At the r2SCAN+U level, VSc2O4 in C2/m (temperature: 300) shows a four-phonon scattering fraction for heat-carrying modes at 300 K from the Boltzmann transport equation with r2SCAN+U of 3.0 % and a phonon mean free path at 50% cumulative lattice thermal conductivity at 300 K (BTE, r2SCAN+U) of 43.3 nm.
At the r2SCAN+U level, MnV2O5 in Cmcm (temperature: 300) shows a four-phonon scattering fraction for heat-carrying modes at 300 K from the Boltzmann transport equation with r2SCAN+U of 22.2 % and a phonon mean free path at 50% cumulative lattice thermal conductivity at 300 K (BTE, r2SCAN+U) of 14.8 nm.